DFT results

Ga₂Se₂Te (I4₁md), -0.5% uniaxial deformation along [001] | DFT-r2SCAN | computed E_g 2.1 eV
Ag₂PbS₂ (P3̄m1) | DFT-r2SCAN | m_e* 0.19 m_0
CdHgTe₄Zn₂ (P4̄2m) | vdW-DF-cx | hole effective mass (harmonic mean over directions) 0.107 m_0
irarsite (IrAsS) (P213) | DFT-HSE06 | computed E_g 2.5 eV